Computed values

A surface Ru atom (bonded to 9 Ru, and to Cl of the adsorbate; level with the adsorbate-free surface's top heavy atom; one of 3 alike) beside reacted SiMe3Cl (split into C3H9Si (on Ru) and Cl (on Ru)) on adsorbate-free Ru(0001) (coverage 0.99 per nm²) was studied in r2SCAN on r2SCAN+rVV10 geometries (remark: other products may be lower), where its atoms-in-molecules (AIM) charge on Ru in the ground state equals 0.08 e and its q_Bader(Ru) with the core hole (hole charge included) equals -0.20 e.